HCl* dissociation to Cl* and H* on the Al/Sc-terminated Al$_3$Sc(111) surface by harmonic transition-state theory on r2SCAN+rVV10//rev-vdW-DF2 (remark: the same calculation in rev-vdW-DF2 missed its lab check on barriers; the path may rise further; probably too high; only an estimate, as no saddle converged) → 200 °C forward rate constant, log10(k/s⁻¹) 12.7, 300 °C forward rate constant, log10(k/s⁻¹) 12.7, 400 °C forward rate constant, log10(k/s⁻¹) 12.7, common logarithm of the rate constant of the back reaction in s⁻¹ per site, at 300 °C and unit coverages -2.5, log10 of the reactive sticking probability at 300 °C 0.0
*CH$_3$C(CH$_2$)O → *CH$_3$C(CH)O + *H over Ru(0001) by harmonic transition-state theory on rev-vdW-DF2 (remark: this method missed its lab check on barriers) → 200 °C forward rate constant, log10(k/s⁻¹) 11.4, 300 °C forward rate constant, log10(k/s⁻¹) 11.8, 400 °C forward rate constant, log10(k/s⁻¹) 12.1, common logarithm of the rate constant of the back reaction in s⁻¹ per site, at 300 °C and unit coverages 7.2
reaction Mo((CH3)3CNH)(NH)* → Mo((CH3)3CNH2)N* on Mo/N-terminated β-Mo2N(001) by harmonic transition-state theory on r2SCAN+rVV10//rev-vdW-DF2 (remark: the same calculation in rev-vdW-DF2 missed its lab check on barriers) → 200 °C forward rate constant, log10(k/s⁻¹) -12.0, 300 °C forward rate constant, log10(k/s⁻¹) -7.5, 400 °C forward rate constant, log10(k/s⁻¹) -4.3, log₁₀ of the backward rate constant k$_b$ (s⁻¹) at 300 °C 0.1
*CH$_3$O → *HCHO + *H over Mo(110) by harmonic transition-state theory on r2SCAN+rVV10//rev-vdW-DF2 (remark: the same calculation in rev-vdW-DF2 missed its lab check on barriers) → 200 °C forward rate constant, log10(k/s⁻¹) 5.0, 300 °C forward rate constant, log10(k/s⁻¹) 6.3, 400 °C forward rate constant, log10(k/s⁻¹) 7.3, common logarithm of the rate constant of the back reaction in s⁻¹ per site, at 300 °C and unit coverages 2.6
the reaction SiCH3* + H* → CH4* + Si* on Si-terminated NbSi2(10-12) by harmonic transition-state theory on RPBE//rev-vdW-DF2 → log10 of the forward rate constant in site⁻¹ s⁻¹ at 200 °C and unit coverages -10.1, log10 of the forward rate constant in site⁻¹ s⁻¹ at 300 °C and unit coverages -6.0, log10 of the forward rate constant in site⁻¹ s⁻¹ at 400 °C and unit coverages -3.1, common logarithm of the rate constant of the back reaction in s⁻¹ per site, at 300 °C and unit coverages -4.6
elementary step Al(CH₃)₂* + RuCl₂(CO)₃* → Al(CH₃)₂Cl* + RuCl(CO)₃* on Al-terminated RuAl(100) by harmonic transition-state theory on optB88-vdW//rev-vdW-DF2 (remark: the same calculation in rev-vdW-DF2 missed its lab check on barriers; close to its periodic image, so may depend on the cell's size; no saddle, as the path falls straight to the products) → log10 of the forward rate constant in site⁻¹ s⁻¹ at 200 °C and unit coverages 13.0, log10 of the forward rate constant in site⁻¹ s⁻¹ at 300 °C and unit coverages 13.1, log10 of the forward rate constant in site⁻¹ s⁻¹ at 400 °C and unit coverages 13.1, common logarithm of the rate constant of the back reaction in s⁻¹ per site, at 300 °C and unit coverages 4.2
reaction Rh(acac)2* + H* → Rh(acac)* + Hacac* on Si-terminated MnP-type RhSi(011) (axes b < a < c), Hacac: acetylacetone (enol), acac: acetylacetonate by harmonic transition-state theory on optB88-vdW//rev-vdW-DF2 (remark: the same calculation in rev-vdW-DF2 missed its lab check on barriers) → log10 of the forward rate constant in site⁻¹ s⁻¹ at 200 °C and unit coverages -0.8, log10 of the forward rate constant in site⁻¹ s⁻¹ at 300 °C and unit coverages 1.6, log10 of the forward rate constant in site⁻¹ s⁻¹ at 400 °C and unit coverages 3.3, common logarithm of the rate constant of the back reaction in s⁻¹ per site, at 300 °C and unit coverages 2.4
surface reaction H$_2$O_ads → OH_ads + H_ads on CoSi(100), Co/Si termination by harmonic transition-state theory on RPBE//rev-vdW-DF2 → 200 °C forward rate constant, log10(k/s⁻¹) 4.2, 300 °C forward rate constant, log10(k/s⁻¹) 5.6, 400 °C forward rate constant, log10(k/s⁻¹) 6.6, common logarithm of the rate constant of the back reaction in s⁻¹ per site, at 300 °C and unit coverages 2.4, log10 of the reactive sticking probability at 300 °C -7.8
the reaction AlHBr* → AlH* + Br* on Al-terminated Al3Ta(110) by harmonic transition-state theory on RPBE//rev-vdW-DF2 → 200 °C forward rate constant, log10(k/s⁻¹) 6.6, 300 °C forward rate constant, log10(k/s⁻¹) 7.7, 400 °C forward rate constant, log10(k/s⁻¹) 8.4, common logarithm of the rate constant of the back reaction in s⁻¹ per site, at 300 °C and unit coverages 10.8
surface decomposition of CH$_2$OH* to HCHO* + H* on the Si termination of tetragonal-phase WSi$_2$(112) by harmonic transition-state theory on RPBE//rev-vdW-DF2 → 200 °C forward rate constant, log10(k/s⁻¹) 2.7, 300 °C forward rate constant, log10(k/s⁻¹) 4.3, 400 °C forward rate constant, log10(k/s⁻¹) 5.4, common logarithm of the rate constant of the back reaction in s⁻¹ per site, at 300 °C and unit coverages 0.1
surface reaction MoO$_2$Cl$_2$(a) → MoOCl$_2$(a) + O(a) on the Si termination of tetragonal MoSi$_2$(112) in the presence of 7.3 preadsorbed O atoms per nm², 1.24 nm² cell by harmonic transition-state theory on r2SCAN+rVV10//rev-vdW-DF2 (remark: the same calculation in rev-vdW-DF2 missed its lab check on clean surfaces' barriers; the surface itself rearranges; an adsorbed state may be short-lived; it may split as it lands; the layer has a lower arrangement that the search missed; may include a further rebuilding of the surface; only an estimate, as no saddle converged; may be too fast, as any rise to the separated fragments isn't counted) → 200 °C forward rate constant, log10(k/s⁻¹) 9.1, 300 °C forward rate constant, log10(k/s⁻¹) 9.7, 400 °C forward rate constant, log10(k/s⁻¹) 10.1
the reaction CH2NH* → CH2* + NH* on W(110) by harmonic transition-state theory on rev-vdW-DF2 (remark: this method missed its lab check on barriers) → 200 °C forward rate constant, log10(k/s⁻¹) 6.7, 300 °C forward rate constant, log10(k/s⁻¹) 7.8, 400 °C forward rate constant, log10(k/s⁻¹) 8.7, common logarithm of the rate constant of the back reaction in s⁻¹ per site, at 300 °C and unit coverages -3.4, log10 of the reactive sticking probability at 300 °C 0.0
P2* → 2 P* on Al/Rh-terminated RhAl(110) by harmonic transition-state theory on RPBE//rev-vdW-DF2 (remark: an adsorbate's atoms are at most weakly bonded to each other) → 200 °C forward rate constant, log10(k/s⁻¹) 3.5, 300 °C forward rate constant, log10(k/s⁻¹) 5.1, 400 °C forward rate constant, log10(k/s⁻¹) 6.2
decomposition of adsorbed SiIN(C(CH$_3$)(NCH$_3$))(CH$_3$) to adsorbed SiN(C(CH$_3$)(NCH$_3$))(CH$_3$) and adsorbed I over Ni-terminated δ-Ni$_2$Si(100) (indexed with b < a < c) by harmonic transition-state theory on rev-vdW-DF2 (remark: this method missed its lab check on barriers; an adsorbate has partly split) → 200 °C forward rate constant, log10(k/s⁻¹) 11.6, 300 °C forward rate constant, log10(k/s⁻¹) 11.7, 400 °C forward rate constant, log10(k/s⁻¹) 11.8
Si$_3$H$_8$* + Br* → SiH$_3$SiH$_2$SiH$_2$* + HBr* on the Si-terminated TiSi(210) surface (b < c < a) by harmonic transition-state theory on optB88-vdW//rev-vdW-DF2 (remark: the same calculation in rev-vdW-DF2 missed its lab check on barriers; an adsorbate has partly split; a lower path, on which other bonds change too, may exist) → log10 of the forward rate constant in site⁻¹ s⁻¹ at 200 °C and unit coverages -4.1, log10 of the forward rate constant in site⁻¹ s⁻¹ at 300 °C and unit coverages -1.0, log10 of the forward rate constant in site⁻¹ s⁻¹ at 400 °C and unit coverages 1.2, common logarithm of the rate constant of the back reaction in s⁻¹ per site, at 300 °C and unit coverages 8.1
surface reaction CH$_3$CHC(O)CHCHCHCH* + O* ⟶ CH$_3$CHC(O)CHCHCHC* + OH* on the Ir(111) slab by harmonic transition-state theory on rev-vdW-DF2 (remark: this method missed its lab check on barriers) → log10 of the forward rate constant in site⁻¹ s⁻¹ at 200 °C and unit coverages 0.0, log10 of the forward rate constant in site⁻¹ s⁻¹ at 300 °C and unit coverages 2.5, log10 of the forward rate constant in site⁻¹ s⁻¹ at 400 °C and unit coverages 4.2, common logarithm of the rate constant of the back reaction in s⁻¹ per site, at 300 °C and unit coverages 4.3
the reaction C2* → 2 C* on Ru/Si-terminated CsCl-type RuSi(110) by harmonic transition-state theory on RPBE//rev-vdW-DF2 (remark: the surface itself rearranges; only an estimate, as no saddle converged) → 200 °C forward rate constant, log10(k/s⁻¹) -3.5, 300 °C forward rate constant, log10(k/s⁻¹) -0.6, 400 °C forward rate constant, log10(k/s⁻¹) 1.4, common logarithm of the rate constant of the back reaction in s⁻¹ per site, at 300 °C and unit coverages 4.4
the reaction CH3C* → CH3* + C* on Si-terminated C54-TiSi2(111) by harmonic transition-state theory on optB88-vdW//rev-vdW-DF2 (remark: the same calculation in rev-vdW-DF2 missed its lab check on barriers) → 200 °C forward rate constant, log10(k/s⁻¹) 0.4, 300 °C forward rate constant, log10(k/s⁻¹) 2.6, 400 °C forward rate constant, log10(k/s⁻¹) 4.2
*CH$_3$CH(CH$_2$)OH → *CH$_3$CH(CH)OH + *H over Rh(111) by harmonic transition-state theory on r2SCAN+rVV10//rev-vdW-DF2 (remark: the same calculation in rev-vdW-DF2 missed its lab check on barriers; the slab's lower magnetic state isn't used) → 200 °C forward rate constant, log10(k/s⁻¹) 10.7, 300 °C forward rate constant, log10(k/s⁻¹) 11.1, 400 °C forward rate constant, log10(k/s⁻¹) 11.3, common logarithm of the rate constant of the back reaction in s⁻¹ per site, at 300 °C and unit coverages 7.6
reaction Sc(acac)* + H* → Sc* + Hacac* on Sc/Si-terminated ScSi(010) (axes c < a < b), Hacac: acetylacetone (enol), acac: acetylacetonate by harmonic transition-state theory on rev-vdW-DF2 (remark: this method missed its lab check on barriers; the program warned about an electronic state; the saddle is only one stage's, and another may be higher; DFT didn't follow the whole path) → log10 of the forward rate constant in site⁻¹ s⁻¹ at 200 °C and unit coverages -23.2, log10 of the forward rate constant in site⁻¹ s⁻¹ at 300 °C and unit coverages -16.9, log10 of the forward rate constant in site⁻¹ s⁻¹ at 400 °C and unit coverages -12.5, common logarithm of the rate constant of the back reaction in s⁻¹ per site, at 300 °C and unit coverages 10.0
reaction Ti(N(CH3)2)2(NH3)Cl* → Ti(N(CH3)2)2(NH2)Cl* + H* on N/Ti-terminated TiN(100) by harmonic transition-state theory on rev-vdW-DF2 (remark: this method missed its lab check on barriers) → 200 °C forward rate constant, log10(k/s⁻¹) 6.6, 300 °C forward rate constant, log10(k/s⁻¹) 7.4, 400 °C forward rate constant, log10(k/s⁻¹) 8.0, common logarithm of the rate constant of the back reaction in s⁻¹ per site, at 300 °C and unit coverages 2.0
reaction Co(tmeda)Cl2* + SiCl3* → Co(tmeda)Cl* + SiCl4* on Si-terminated CoSi2(111), tmeda: tetramethylethylenediamine by harmonic transition-state theory on rev-vdW-DF2 (remark: this method missed its lab check on barriers; close to its periodic image, so may depend on the cell's size; further bonds break past the saddle) → log10 of the forward rate constant in site⁻¹ s⁻¹ at 200 °C and unit coverages 9.4, log10 of the forward rate constant in site⁻¹ s⁻¹ at 300 °C and unit coverages 9.7, log10 of the forward rate constant in site⁻¹ s⁻¹ at 400 °C and unit coverages 9.9, common logarithm of the rate constant of the back reaction in s⁻¹ per site, at 300 °C and unit coverages 10.8
reaction between adsorbed Al(N(CH$_3$)$_2$)2 and adsorbed CuCl that yields adsorbed Al(N(CH$_3$)$_2$)2Cl and an adsorbed Cu atom on the Al-terminated (001) surface of θ-CuAl$_2$ by harmonic transition-state theory on rev-vdW-DF2 (remark: this method missed its lab check on barriers; the barrier may be too low, as DFT didn't follow the whole path) → log10 of the forward rate constant in site⁻¹ s⁻¹ at 200 °C and unit coverages 7.4, log10 of the forward rate constant in site⁻¹ s⁻¹ at 300 °C and unit coverages 8.5, log10 of the forward rate constant in site⁻¹ s⁻¹ at 400 °C and unit coverages 9.3
decomposition of adsorbed CH$_3$C(CH)(CH$_3$)NH$_2$ to adsorbed CH$_3$C(CH)CH$_3$ and adsorbed NH$_2$ on the Cu(111) surface by harmonic transition-state theory on optB88-vdW//rev-vdW-DF2 (remark: the same calculation in rev-vdW-DF2 missed its lab check on barriers) → 200 °C forward rate constant, log10(k/s⁻¹) 2.8, 300 °C forward rate constant, log10(k/s⁻¹) 4.7, 400 °C forward rate constant, log10(k/s⁻¹) 6.1, common logarithm of the rate constant of the back reaction in s⁻¹ per site, at 300 °C and unit coverages 3.9
reaction Ni(acac)* → Ni(CH3C(O)CHC(CH2)O)* + H* on Si-terminated NiSi2(111), acac: acetylacetonate by harmonic transition-state theory on rev-vdW-DF2 (remark: this method missed its lab check on barriers; the barrier may be far too high, as the path may not begin at the reactant's lowest pose) → 200 °C forward rate constant, log10(k/s⁻¹) 1.0, 300 °C forward rate constant, log10(k/s⁻¹) 3.2, 400 °C forward rate constant, log10(k/s⁻¹) 4.6, common logarithm of the rate constant of the back reaction in s⁻¹ per site, at 300 °C and unit coverages 2.1
Al(CH$_2$CHCH$_2$)(CH$_3$)$_2$* → Al(CH$_3$)$_2$* + CH$_2$CHCH$_2$* on Al/Ir-terminated IrAl(110) by harmonic transition-state theory on optB88-vdW//rev-vdW-DF2 (remark: the same calculation in rev-vdW-DF2 missed its lab check on barriers) → 200 °C forward rate constant, log10(k/s⁻¹) 8.3, 300 °C forward rate constant, log10(k/s⁻¹) 9.2, 400 °C forward rate constant, log10(k/s⁻¹) 9.8, common logarithm of the rate constant of the back reaction in s⁻¹ per site, at 300 °C and unit coverages 5.9, log10 of the reactive sticking probability at 300 °C 0.0
surface reaction Hf(NH)Cl_ads → HfNCl_ads + H_ads on HfN(100), Hf/N termination by harmonic transition-state theory on r2SCAN+rVV10//rev-vdW-DF2 (remark: the same calculation in rev-vdW-DF2 missed its lab check on barriers; the program warned about an electronic state; the barrier may be too low, as DFT didn't follow the whole path) → 200 °C forward rate constant, log10(k/s⁻¹) 1.6, 300 °C forward rate constant, log10(k/s⁻¹) 3.6, 400 °C forward rate constant, log10(k/s⁻¹) 5.0, common logarithm of the rate constant of the back reaction in s⁻¹ per site, at 300 °C and unit coverages 5.2
reaction AlH3(N(CH3)3)* → AlH2(N(CH3)3)* + H* on Al/Ni-terminated NiAl(110) precovered with 1.2 acac per nm², 1.64 nm² cell, acac: acetylacetonate by harmonic transition-state theory on optB88-vdW//rev-vdW-DF2 (remark: the same calculation in rev-vdW-DF2 missed its lab check on clean surfaces' barriers; may be too fast, as any rise to the separated fragments isn't counted) → 200 °C forward rate constant, log10(k/s⁻¹) 12.0, 300 °C forward rate constant, log10(k/s⁻¹) 12.2, 400 °C forward rate constant, log10(k/s⁻¹) 12.4, log10(reaction probability per collision from the gas) at 300 °C, site blocking by the layer ignored 0.0
the reaction CH3CH(CH2)NC(CH3)NCH(CH3)CH3* → CH3CH(CH)NC(CH3)NCH(CH3)CH3* + H* on Al/Co-terminated CoAl(110) by harmonic transition-state theory on optB88-vdW//rev-vdW-DF2 (remark: the same calculation in rev-vdW-DF2 missed its lab check on barriers; the program warned about an electronic state) → 200 °C forward rate constant, log10(k/s⁻¹) 9.9, 300 °C forward rate constant, log10(k/s⁻¹) 10.5, 400 °C forward rate constant, log10(k/s⁻¹) 10.9, common logarithm of the rate constant of the back reaction in s⁻¹ per site, at 300 °C and unit coverages 7.8
decomposition of adsorbed Co(CH$_3$)Cl to adsorbed CoCl and adsorbed CH$_3$ on the Co(0001) surface by harmonic transition-state theory on rev-vdW-DF2 (remark: this method missed its lab check on barriers) → 200 °C forward rate constant, log10(k/s⁻¹) 8.3, 300 °C forward rate constant, log10(k/s⁻¹) 9.1, 400 °C forward rate constant, log10(k/s⁻¹) 9.7, common logarithm of the rate constant of the back reaction in s⁻¹ per site, at 300 °C and unit coverages 8.9
Si$_2$Cl$_6$* → SiCl$_2$SiCl$_3$* + Cl* step on the Si-terminated IrSi(011) slab (axes b < a < c) by harmonic transition-state theory on RPBE//rev-vdW-DF2 (remark: the reactant is unbound in this method, so this means little) → 200 °C forward rate constant, log10(k/s⁻¹) 0.7, 300 °C forward rate constant, log10(k/s⁻¹) 2.7, 400 °C forward rate constant, log10(k/s⁻¹) 4.1
surface decomposition of SiH$_3$I* to SiH$_2$I* + H* on the Si termination of TaSi$_2$(10-12) by harmonic transition-state theory on r2SCAN+rVV10//rev-vdW-DF2 (remark: the same calculation in rev-vdW-DF2 missed its lab check on barriers; it probably has a faster way to split; the saddle is mainly another motion than the bond's breaking) → 200 °C forward rate constant, log10(k/s⁻¹) 11.1, 300 °C forward rate constant, log10(k/s⁻¹) 11.3, 400 °C forward rate constant, log10(k/s⁻¹) 11.4, common logarithm of the rate constant of the back reaction in s⁻¹ per site, at 300 °C and unit coverages 1.9, log10 of the reactive sticking probability at 300 °C -0.9